Simulation summary

Crystal; Symmetry; System; Functional; Remark; Result
In-Ga-O in the amorphous phase (In:Ga at. ratio 1:5); -; "Ga atom (bonded to 4 O; 3.77 Å from the defect) at interstitial H (charge -1; as H on metal; nearest metals In at 1.8 Å, Ga at 2.5 Å, Ga at 2.7 Å, Ga at 2.9 Å and Ga at 3.0 Å)"; r²SCAN; "not checked against measurements; a learned potential made the glass; usually not the lowest form at this charge; without the cell's charged background, about 0.2 eV higher per unit of positive charge; with the core hole its sign may differ"; "Ga 1s BE shift (initial state only) vs. mean Ga BE of the defect-free film 0.07 eV; change in the atom's initial-state Ga 1s binding energy on introducing the defect -0.02 eV"
SiHCl₃ on the Ni/Si-terminated (111) facet of NiSi after preadsorption of 1.9 Cp rings per nm²; -; slab area 1.54 × 10⁻¹⁴ cm² per cell; rev-vdW-DF2; this method missed its lab check on clean surfaces; surface binding energy of the adsorbate, E_b (negative if bound) -0.49 eV
Langmuir–Hinshelwood step cyclo[CCHCH(O)CHCH](a) + O(a) → cyclo[CCCHCH(O)CH](a) + OH(a) over Ir(100); -; -; rev-vdW-DF2; this method missed its lab check; ΔE‡ from the separately adsorbed reactants 1.17 eV
wurtzite CdS (P63mc) with Ga on 2.78% of the Cd sites (5.5×10²⁰ cm⁻³); -; periodic array of neutral dopants, at the undoped r2SCAN+rVV10 lattice, no spin-orbit coupling; LAK on r2SCAN geometries; the same calculation in HSE06 missed its lab check; "Fermi energy E_F above the valence-band maximum (VBM) 2.809 eV; blue shift of the absorption edge 0.942 eV; conduction-electron optical mass m_opt 0.387 m_0; unscreened plasma frequency 1.41 eV"
bilayer of BiTeCl (Cl-Bi-Te from the bottom) on BiTeCl (Te-Bi-Cl from the bottom) in AbC BcA stacking; -; atomic planes listed from the bottom, A/B/C for anions and a/b/c for cations; HSE06 on r2SCAN+rVV10 geometries; not checked against measurements; "valence band edge E_v relative to the upper vacuum level (at fractional position 0.20 along the line from Γ to K) -6.285 eV; share of the VBM partial charge density in layer 1 from the bottom 50 %; share of the VBM partial charge density in layer 2 from the bottom 50 %; CBM energy at the Γ point referenced to the top-surface vacuum level -3.924 eV; wavefunction weight on layer 1 from the bottom at the conduction band edge E_c 50 %; wavefunction weight on layer 2 from the bottom at the conduction band edge E_c 50 %"
H₂* → 2 H* on Ru(10-15) with 1.8 nm⁻² of preadsorbed 2,4-dimethylpentadienyl; -; 1.69 nm² cell, dmpd: 2,4-dimethylpentadienyl; r2SCAN+rVV10//rev-vdW-DF2; "not checked against measurements; an adsorbed state may be short-lived; it may split as it lands"; ΔE_rxn (species adsorbed separately) -0.85 eV
cubic tantalum carbide; Fm-3m; suspended 1.04 nm diameter [110]-oriented nanowire, modeled as a periodic Ta₁₂C₁₂ cell of 24 atoms; r²SCAN; this method missed its lab check on elements' work functions; Φ 4.61 eV
Sn_4 cluster on monolayer WS₂; -; minimum-energy piled-up or vertical arrangement; r2SCAN+rVV10; -; "shortest intracluster Sn–Sn distance 2.82 Å; shortest adsorbate–S(surface) distance 3.50 Å; overall charge state of the cluster from Bader charge analysis 0.14 e; Σm_Hirshfeld over the cluster atoms (spin only) 0.0 μ_B; metal–support adhesion energy of the whole cluster, with the free cluster held in its adsorbed shape (positive if bound) 0.45 eV"